Computed values

When a surface Ti atom (bonded to 5 N, and to O of the adsorbate; 0.3 Å above the adsorbate-free surface's top heavy atom) beside intact adsorbed MoOCl4 on clean TiN(100) (adsorbate coverage of 0.86 per nm²) is calculated with r²SCAN on r²SCAN+rVV10 geometries (remark: partly dissociated, with a bond stretched by over 18%; may be in another magnetic state), the atoms-in-molecules (AIM) charge on Ti in the ground state is 2.00 e and the local spin magnetic moment on Ti in the ground state is 0.00 μB.
When an H atom (neighbours Ga at 1.69 Å (which has 3 O), Zn at 1.83 Å (4 O); nearest O at 2.60 and 2.81 Å) at an O vacancy holding one H (charge 0; as H on metal; the missing O was bonded to 1 Ga and 2 Zn; nearest metals Ga at 1.7 Å, Zn at 2.0 Å, Zn at 2.1 Å, Ga at 2.9 Å and Zn at 3.3 Å) in amorphous gallium zinc oxide with an atomic Ga:Zn ratio of 1:1 is calculated with r²SCAN (remark: not checked against measurements; a learned potential made the glass; it may ionize in a larger cell; this form is never the stable one in HSE06), the ¹H isotropic hyperfine coupling constant is 115 MHz, the ¹H hyperfine interaction along the principal axis of weakest coupling is 112 MHz, the intermediate-magnitude principal value of the ¹H hyperfine tensor is 113 MHz and the A_max(¹H) (hyperfine principal value of largest magnitude) is 119 MHz.
We ran PW6B95-D3(BJ)//ωB97X-D3(BJ) on the formation of Si(OCH2)(OCH3)3 and H2O from Si(OCH3)4 and OH via gas-phase abstraction (remark: the same calculation in ωB97M-V missed its lab check on activation energies) and found that its enthalpy of the doublet transition state relative to the separated reactants at 298 K is -24.9 kJ/mol.
When Ru36Mo24N40 in the amorphous state (melt-and-quench method) is calculated with r²SCAN on PBEsol geometries (remark: some light atoms bonded to each other; not fully relaxed; a learned potential made the glass), the Fermi-level density of states is 0.55 states/(eV atom).
When the gas-phase dissociation SbCl3(SMe2) → SbCl2(SMe2) + Cl is calculated with r²SCAN-D4//ωB97X-D3(BJ) (remark: not checked against measurements), the bond dissociation energy (BDE) at 0 K is 3.45 eV.
We ran PBEsol on Ruddlesden-Popper Sr4Ti3O10 with 1 Sr replaced by K and 1 Ti replaced by Ta per 2 formula units (lowest-energy arrangement found, stress-free, in C2, axes from the undistorted RP structure with a ≤ b) (remark: not checked against measurements; the cell is polar, so this may be a frozen ferroelectric's response; includes local shifts around the defects) and found that its ionic polarization calculated from formal charges is 8.0 μC/cm².
We ran r²SCAN on Sc_Ga at an (a+c)-type threading mixed dislocation in gallium(III) nitride in P6_3mc (Burgers vector b = 1/3⟨11-23⟩, ξ ∥ [0001], glide plane (1-100), most stable core structure found, defect spacing of 10.4 Å along the dislocation line) and found that its nearest-neighbor distance of Sc in bulk, q = 0 is 2.06 Å, its Löwdin charge of Sc in the bulk, charge state 0 is 1.21 e and its bulk defect relaxation volume (q = 0) is 5.7 Å^3.
We ran DD-PBE0 on HSE06 geometries on silicon replacing indium adjacent to magnesium replacing indium (Si(In)–Mg(In)) in bixbyite indium sesquioxide in Ia-3 (charge +1, spin 1/2, on the In site with 6 O at a mean 2.18 Å and the In site with 6 O at a mean 2.19 Å, about C1 symmetry, nucleus: Mg with 5 O at 2.06 to 2.15 Å, part of the defect, 2.13 Å from the atom with the most spin) (remark: a lower, rearranged state exists; the isotropic part lacks core polarization) and found that its A_iso(²⁵Mg) is 2.31 MHz and its anisotropic ²⁵Mg hyperfine coupling constant b (A∥ = a + 2b) is -0.27 MHz.
We ran HSE06 on r²SCAN geometries on Zn2SnO4 (P4122) doped with 1.5×10^21 cm^-3 Al on Zn sites (6.25% substitution) (ordered neutral dopants, site CN = 6 (O neighbors), undoped-host lattice (r2SCAN), site sym. 2, w/o SOC) (remark: not checked against measurements) and found that its dopant-induced VB edge shift (host-core reference) is -0.058 eV, its valence-band-edge spectral weight after doping is 83 %, its atom-projected weight of Al at the valence band edge EV is 0.0 %, its energy shift of the bottom of the conduction band on doping, with the cores of the host atoms lined up is -0.230 eV, its CBM spectral weight is 99 % and its percentage contribution of aluminum to the conduction band minimum (CBM) is 1.0 %.
When an ordered monolayer of the amine C18H39N (R-NH2 → RNH2*, R = octadecyl) on bare Au(111) (3.92 molecules per nm², 2 per cell) is calculated with BEEF-vdW on rev-vdW-DF2 geometries (remark: not checked against measurements; without the herringbone reconstruction; not every molecule is bonded to the surface), the average reaction energy per adsorbate (uncoated surface and gas as reference, negative = favourable) is -1.38 eV.
When H3PO4-mediated Si–O bond scission in the SiO2 model cluster Si(OH)2F-OSiH3 in water (6 additional explicit water molecules, 1 M etchant, associative mechanism) is calculated with ωB97M-V/SMD//B3LYP-D4 (remark: this method missed its lab check), the Gibbs free energy of association of the separated reactants into the reactant complex at 25 °C is 25.8 kJ/mol, the free energy of the Si–O bond-forming transition state TS1 relative to the isolated reactants at 25 °C is 43.1 kJ/mol, the ΔG for forming the first intermediate, an adduct, from the separate reactants at 25 °C is 34.3 kJ/mol, the Gibbs free energy of the second transition state (H transfer) relative to the separated reactants at 25 °C is 57.4 kJ/mol, the second-intermediate free energy referenced to the free reactants (adduct, 25 °C) is 53.9 kJ/mol and the free energy of the third transition state (Si-O bond breaking) with respect to the isolated reactants at 25 °C is 63.0 kJ/mol.
We ran harmonic transition-state theory on RPBE//rev-vdW-DF2 on the reaction TiCpCl3* → TiCpCl2* + Cl* on Al-terminated γ-TiAl(110) precovered with 6.6 H per nm² (lateral cell area: 1.37 nm²) (remark: the layer rearranges into a lower form than its reference; counts from the reactant's rearranged layer; the top may be too high, as its layer is in a higher form than the reactant's; may be too fast, as any rise to the separated fragments isn't counted) and found that its log10 kf(200 °C) in s⁻¹ is 11.1, its log10 kf(300 °C) in s⁻¹ is 11.3 and its log10 kf(400 °C) in s⁻¹ is 11.5.